Computed values

At the DFT (PBE) level, a 2D sheet of ZrTe₂ (zirconium telluride) (+6% biaxial strain in its plane) shows an E_vac − E_VBM of 5.03 eV.
At the PBE+D3(BJ) level, Mg2AsCl [R3m] (on the lattice of Mg2PCl) (remark: doubtful: so small a gap may close between the k-points) shows a calculated energy band gap of 0.02 eV.